[r²SCAN] amorphous Ga-Zn-O with Ga:Zn = 2:1, O atom (bonded to 3 Ga at 1.84 to 1.88 Å), pristine, quenched model 2 (remark: such values missed their lab check; a learned potential made the glass): C_Q (e²qQ/h) of ¹⁷O = 5.77 MHz, η (EFG) = 0.27
[LAK on r2SCAN geometries] amorphous indium gallium zinc oxide with an atomic ratio of In:Ga:Zn = 4:1:1, O atom (bonded to 4 In; 3.13 Å from the defect) at interstitial H (charge -1; as a hydroxyl; nearest metals Zn at 2.3 Å, In at 2.5 Å, In at 2.6 Å, In at 2.6 Å and In at 2.8 Å) (remark: such values missed their lab check; a learned potential made the glass; it may ionize in a larger cell; metals trap two of the electrons, and in HSE06 such forms are almost never as stable as charge +1): C_Q (e²qQ/h) of ¹⁷O = -1.67 MHz
[LAK on r2SCAN geometries] a-InGaZnO4 cooled at a rate of 3 × 10¹² K/s, O atom (bonded to 1 In, 1 Ga and 2 Zn; 2.62 Å from the defect) at an O vacancy (charge 0; the missing O was bonded to 2 Ga and 1 Zn; nearest metals Ga at 1.4 Å, Zn at 1.4 Å, Ga at 2.1 Å, Zn at 3.5 Å and Zn at 3.6 Å) (remark: such values missed their lab check; a learned potential made the glass): C_Q (e²qQ/h) of ¹⁷O = -3.34 MHz
[r²SCAN] amorphous In2O3, O atom (bonded to 3 In; 2.83 Å from the defect) (the higher in coupling of 2 such) at interstitial H (charge +1; as a hydroxyl; nearest metals In at 2.7 Å, In at 2.8 Å, In at 3.1 Å, In at 3.2 Å and In at 3.2 Å) (remark: such values missed their lab check; a learned potential made the glass; includes a lasting rearrangement of the glass; the sign means little, as η is near 1): C_Q (e²qQ/h) of ¹⁷O = 5.52 MHz, η (EFG) = 0.97
[r2SCAN with semicore states] amorphous indium gallium zinc oxide with an atomic ratio of In:Ga:Zn = 3:1:1, O atom (bonded to 4 In and 1 Zn at 2.24 to 2.38 Å), pristine, quenched model 3 (remark: such values missed their lab check; a learned potential made the glass): C_Q (e²qQ/h) of ¹⁷O = -2.93 MHz
[HSE06 on r2SCAN geometries] amorphous In-Ga-O with In:Ga = 1:2, O atom (bonded to 2 In and 1 Ga; 2.68 Å from the defect) at an O vacancy (charge 0; the missing O was bonded to 1 In and 2 Ga; nearest metals Ga at 1.6 Å, Ga at 1.7 Å, In at 2.2 Å, In at 3.3 Å and Ga at 3.5 Å) (remark: such values missed their lab check; a learned potential made the glass): C_Q (e²qQ/h) of ¹⁷O = 4.85 MHz
[r2SCAN with semicore states] amorphous indium gallium zinc oxide with an atomic ratio of In:Ga:Zn = 2:3:1, O atom (bonded to 2 In and 1 Ga at 1.85 to 2.10 Å), pristine, quenched model 1 (remark: such values missed their lab check; a learned potential made the glass): C_Q (e²qQ/h) of ¹⁷O = 6.12 MHz
[r²SCAN] amorphous Ga2O3, O atom (bonded to 3 Ga; 3.24 Å from the defect) at an O vacancy (charge 0; the missing O was bonded to 3 Ga; nearest metals Ga at 1.4 Å, Ga at 1.5 Å, Ga at 2.3 Å, Ga at 3.2 Å and Ga at 3.6 Å) (remark: such values missed their lab check; a learned potential made the glass): C_Q (e²qQ/h) of ¹⁷O = 5.52 MHz, η (EFG) = 0.62
[LAK on r2SCAN geometries] amorphous indium gallium zinc oxide with an atomic ratio of In:Ga:Zn = 2:2:1, O atom (bonded to 2 In and 1 Ga; 3.63 Å from the defect) at interstitial H (charge -1; as a hydroxyl; nearest metals In at 2.6 Å, Ga at 2.7 Å, In at 2.8 Å, In at 2.9 Å and In at 2.9 Å) (remark: such values missed their lab check; a learned potential made the glass; the structure isn't a minimum in HSE06; metals trap two of the electrons, and in HSE06 such forms are almost never as stable as charge +1; includes a lasting rearrangement of the glass): C_Q (e²qQ/h) of ¹⁷O = 5.07 MHz
[HSE06 on r2SCAN geometries] amorphous indium gallium zinc oxide with an atomic ratio of In:Ga:Zn = 1:3:2, O atom (bonded to 2 In, 1 Ga and 1 Zn; 3.42 Å from the defect) at an O vacancy holding one H (charge -1; as H on metal; the missing O was bonded to 3 Ga; nearest metals Ga at 1.4 Å, In at 2.1 Å, Zn at 2.4 Å, Ga at 3.3 Å and Ga at 3.4 Å) (remark: such values missed their lab check; a learned potential made the glass; metals trap two of the electrons, and in HSE06 such forms are almost never as stable as charge +1): C_Q (e²qQ/h) of ¹⁷O = -2.06 MHz
[HSE06 on r2SCAN geometries] amorphous indium gallium zinc oxide with an atomic ratio of In:Ga:Zn = 2:1:2, O atom (bonded to 2 In, 1 Ga and 1 Zn; 2.68 Å from the defect) at interstitial H (charge -1; as a hydroxyl; nearest metals Zn at 2.4 Å, Ga at 2.5 Å, Ga at 2.6 Å, In at 2.8 Å and Ga at 2.8 Å) (remark: such values missed their lab check; a learned potential made the glass; the structure isn't a minimum in HSE06; it may ionize in a larger cell; metals trap two of the electrons, and in HSE06 such forms are almost never as stable as charge +1; includes a lasting rearrangement of the glass): C_Q (e²qQ/h) of ¹⁷O = -2.85 MHz
[LAK on r2SCAN geometries] amorphous In-Ga-O with In:Ga = 3:1, O atom (neighbours In at 2.10 Å (which has 6 O), In at 2.13 Å (5 O), In at 2.20 Å (6 O), In at 2.48 Å (6 O); 2.49 Å from the defect) at interstitial H (charge -1; as H on metal; nearest metals In at 1.8 Å, In at 2.0 Å, Ga at 2.8 Å, In at 3.0 Å and Ga at 3.7 Å) (remark: such values missed their lab check; a learned potential made the glass; usually not the lowest form at this charge): C_Q (e²qQ/h) of ¹⁷O = 2.99 MHz, η (EFG) = 0.61
[LAK on r2SCAN geometries] amorphous In-Ga oxide (In:Ga = 1:1), O atom (bonded to 2 In and 2 Ga; to 2 In and 1 Ga without the defect; 3.41 Å from the defect) at interstitial H (charge -1; as a hydroxyl; nearest metals In at 2.4 Å, In at 2.5 Å, Ga at 2.8 Å, In at 2.9 Å and In at 3.0 Å) (remark: such values missed their lab check; a learned potential made the glass; it may ionize in a larger cell; metals trap two of the electrons, and in HSE06 such forms are almost never as stable as charge +1; includes a lasting rearrangement of the glass): C_Q (e²qQ/h) of ¹⁷O = 1.54 MHz
[LAK on r2SCAN geometries] amorphous indium gallium zinc oxide with an atomic ratio of In:Ga:Zn = 1:3:6, O atom (bonded to 1 Ga and 3 Zn; 1.57 Å from the defect) at an O vacancy (charge +2; the missing O was bonded to 1 Ga and 3 Zn; nearest metals Zn at 2.1 Å, Ga at 2.3 Å, Zn at 2.5 Å, Zn at 2.6 Å and Zn at 3.1 Å) (remark: such values missed their lab check; a learned potential made the glass; includes a lasting rearrangement of the glass): C_Q (e²qQ/h) of ¹⁷O = 2.72 MHz
[HSE06 on r2SCAN geometries] amorphous indium gallium zinc oxide with an atomic ratio of In:Ga:Zn = 5:1:3, O atom (bonded to 2 In, 1 Ga and 1 Zn; 3.95 Å from the defect) at interstitial H (charge -1; as H on metal; nearest metals In at 1.9 Å, In at 1.9 Å, In at 2.5 Å, In at 2.8 Å and Zn at 3.3 Å) (remark: such values missed their lab check; a learned potential made the glass; usually not the lowest form at this charge): C_Q (e²qQ/h) of ¹⁷O = -2.86 MHz
[r2SCAN with semicore states] amorphous In-Ga-Zn oxide (In:Ga:Zn = 1:1:2), O atom (bonded to 2 Ga and 1 Zn at 1.82 to 1.95 Å), defect-free, quenched sample 1 (remark: such values missed their lab check; a learned potential made the glass): C_Q (e²qQ/h) of ¹⁷O = 4.84 MHz